Calculated properties

Calculations on a periodically ordered alloy containing 1 Y_Ga per 8 Ga lattice sites in gallium arsenide (GaAs) (#216) (neutral Ga7YAs8 cell of symmetry F-43m, in tension along [111], other stresses relaxed) with r2SCAN yield a volumetric strain at a tensile strain of 1% of 0.5 %, a volumetric strain at a tensile strain of 2.5% of 1.2 %, a volumetric strain at a tensile strain of 5% of 2.4 %, a volumetric strain at a tensile strain of 7.5% of 3.8 %, a volumetric strain at a tensile strain of 10% of 5.4 % and a volumetric strain at a tensile strain of 12.5% of 7.0 %.
Calculations on Al (Fm-3m) (in tension along [100], other stresses relaxed) with r2SCAN (remark: past the first instability in r2SCAN) yield a volumetric strain at a tensile strain of 20% of 11.6 %, a volumetric strain at a tensile strain of 22.5% of 13.5 %, a volumetric strain at a tensile strain of 25% of 15.5 %, a volumetric strain at a tensile strain of 27.5% of 17.5 %, a volumetric strain at a tensile strain of 30% of 19.4 % and a volumetric strain at a tensile strain of 32.5% of 21.4 %.
Calculations on cobalt disilicide (CoSi2) (#225) (fluorite-type structure, under a constant hydrostatic pressure of 4 GPa, in tension along [100], other stresses relaxed, stress and strain counted from the hydrostatic state) with r2SCAN (remark: run without spin, though a magnetic state lies lower at the highest stress; past the first instability in r2SCAN) yield a volumetric strain at a tensile strain of 60% of 28.0 %, a volumetric strain at a tensile strain of 62.5% of 29.6 %, a volumetric strain at a tensile strain of 65% of 31.2 % and a volumetric strain at a tensile strain of 67.5% of 32.9 %.
With r2SCAN, we obtain for indium phosphide (InP) (#216) (in uniaxial strain normal to (111), lateral lattice held) a volumetric strain at a tensile strain of 1.2% of 1.2 %, a volumetric strain at a tensile strain of 3% of 3.0 %, a volumetric strain at a tensile strain of 6% of 6.0 %, a volumetric strain at a tensile strain of 9% of 9.0 %, a volumetric strain at a tensile strain of 12% of 12.0 % and a volumetric strain at a tensile strain of 15% of 15.0 %.
With r2SCAN, we obtain for a periodically ordered alloy containing 1 Ga_Al per 8 Al lattice sites in aluminum nitride (AlN) (#186) (wurtzite structure, neutral Al7GaN8 cell of symmetry P3m1, in tension along [0001], other stresses relaxed) a volumetric strain at a tensile strain of 1% of 0.6 %, a volumetric strain at a tensile strain of 2.5% of 1.6 %, a volumetric strain at a tensile strain of 5% of 3.4 %, a volumetric strain at a tensile strain of 7.5% of 5.3 %, a volumetric strain at a tensile strain of 10% of 7.4 % and a volumetric strain at a tensile strain of 12.5% of 9.6 %.
With r2SCAN, we obtain for gallium nitride (GaN) (#186) (wurtzite structure, in biaxial tension in (11-20), equal strains in the plane, free along its normal) (remark: past the first instability in r2SCAN) a ΔV/V0 at 14% biaxial strain of 24.8 %, a ΔV/V0 at 16% biaxial strain of 29.3 % and a ΔV/V0 at 18% biaxial strain of 33.9 %.
With r2SCAN, we obtain for Ge (Fd-3m) (in compression along [110], other stresses relaxed) a relative volume change at 0.8% compressive strain of -0.5 %, a relative volume change at 2% compressive strain of -1.3 %, a relative volume change at 4% compressive strain of -2.6 %, a relative volume change at 6% compressive strain of -3.9 %, a relative volume change at 8% compressive strain of -5.1 % and a relative volume change at 10% compressive strain of -6.3 %.
With r2SCAN, we obtain for a periodically ordered alloy containing 1 Ga_Si per 16 Si lattice sites in silicon (Si) (#227) (neutral Si15Ga cell of symmetry F-43m, in shear on (111) along [11-2], other stresses relaxed) a relative volume change at 21% shear strain of -1.3 %, a relative volume change at 24.5% shear strain of -1.9 %, a relative volume change at 28% shear strain of -2.7 %, a relative volume change at 31.5% shear strain of -3.5 %, a relative volume change at 35% shear strain of -4.3 % and a relative volume change at 38.5% shear strain of -5.4 %.
Calculations on silica (SiO2) (#152) (α-quartz structure, in biaxial tension in (11-20), equal strains in the plane, free along its normal) with r2SCAN (remark: past the peak, where the crystal may have given way; past the first instability in r2SCAN) yield a ΔV/V0 at 27% biaxial strain of 30.4 %.
With r2SCAN, we obtain for tungsten (W) (#229) (in tension along [210], other stresses relaxed) a volumetric strain at a tensile strain of 1% of 0.5 %, a volumetric strain at a tensile strain of 2.5% of 1.1 %, a volumetric strain at a tensile strain of 5% of 2.3 %, a volumetric strain at a tensile strain of 7.5% of 3.4 %, a volumetric strain at a tensile strain of 10% of 4.4 % and a volumetric strain at a tensile strain of 12.5% of 5.2 %.
Calculations on MoSi2 (I4/mmm) (C11b structure, in biaxial tension in (001), equal strains in the plane, free along its normal) with r2SCAN yield a ΔV/V0 at 0.8% biaxial strain of 1.3 %, a ΔV/V0 at 2% biaxial strain of 3.4 %, a ΔV/V0 at 4% biaxial strain of 6.9 %, a ΔV/V0 at 6% biaxial strain of 10.5 %, a ΔV/V0 at 8% biaxial strain of 14.2 % and a ΔV/V0 at 10% biaxial strain of 18.0 %.